Calculated properties

| compound | space group | system | theory | remark | result |
|---|---|---|---|---|---|
| MgMnS2(010) slab | No. 8 | 5.5 Å thick | HSE06 hybrid DFT | not the ground state | electron affinity 3.21 eV |
| CoCu(001) slab | No. 10 | 6.1 Å thick | PET-OMat-S (machine-learned potential) | - | surface energy 1.76 J/m2 |
| InAlN2 | No. 26 | Cd-for-In substitution, biaxially strained by +0.8% in the ordered crystal's own (001) plane, 1 out of 8 | DFT (PBE) | - | net spin moment of the cell 0.959 μB; largest spin moment on one atom 0.182 μB |
| NbFeSb(110) slab | No. 216 | 16.8 Å thick | r2SCAN meta-GGA | doubtful | work function 4.11 eV |
| Hf3ZrN4(100) slab | No. 44 | 4.7 Å thick | r2SCAN+rVV10 | doubtful: it includes the strain energy of another functional's geometry | surface energy 2.92 J/m2 |
| Nb2WRuN3(100) slab | No. 44 | 4.2 Å thick | DFT (PBEsol) | - | mean distance to the nearest neighbour 2.049 Å; distance between the film's outermost nuclei 2.464 Å; shortest distance between two atoms 1.978 Å |
| Ag3ClBr2 | P-3m1 | Mg substituting for Ag (next to 3 Br and 3 Cl), 1 in 12 | DFT (PBE) | - | substitution energy -1.67 eV |
| Mg2ZnO3 | No. 2 | neutral O vacancy defect (site 2 of 4), pure-element reservoirs, 24-atom supercell | LAK | doubtful: it includes the strain energy of another functional's geometry | formation energy 6.64 eV |
| Si-II(110) slab | - | 8.5 Å thick | DFT (PBE) | doubtful: the k-mesh, or the interpolation on it, may be too coarse | density of states within about 0.2 eV of the Fermi level 0.476 states/eV per atom |
| FePd(11-20) slab | No. 187 | 5.4 Å thick | DFT (PBE) | - | surface energy 1.55 J/m2 |
| Cr2VAs2I2(001) slab | No. 12 | 6.1 Å thick | DFT (PBEsol) | - | surface energy 0.10 J/m2 |
| SnGe7 | No. 8 | Ga-for-Sn substitution, sublattice concentration 1/4 | optB86b-vdW | doubtful: it includes the strain energy of another functional's geometry | substitution energy -0.21 eV |
| SnGe2SeTe2(11-20) slab | No. 156 | 4.2 Å thick | PET-OMat-S (machine-learned potential) | - | surface energy 0.17 J/m2 |
| L12 MnNi3 | No. 221 | Al-for-Ni substitution, 16.7% Al-doped | optB88-vdW | - | density of states within about 0.4 eV of the Fermi level 0.640 states/eV per atom; spin polarisation near the Fermi level 2.81 %; net spin moment of the cell 9.088 μB; largest spin moment on one atom 3.313 μB |
| PtPdGe2 | No. 26 | - | PET-OMAD-S (machine-learned potential) | - | lowest optical phonon at the zone centre (negative if imaginary) 62.87 cm⁻¹ |
| Cd2Sn3O8 | No. 12 | neutral Cd vacancy defect, simulation box of 26 atoms | DFT (PBE) | - | mean outward shift of the defect site's first shell of neighbours 0.112 Å; largest shift of a host atom 0.176 Å |